PET-OMat-S+D3(BJ) (machine-learned potential) gives trigonal C6H10O3 (P3_2, trigonal) (8 GPa) (remark: without LO-TO splitting) a highest zone-center phonon of 3240 cm⁻¹.